First-principles data

Compound & Space group & Theory & Density of states at the Fermi energy including spin-orbit interaction [per eV per atom] & Atomization energy per atom with SOC [eV atom⁻¹] \\
\hline
Pt2MnSi & Cmcm & DFT (r2SCAN) & 0.23 & 5.24 \\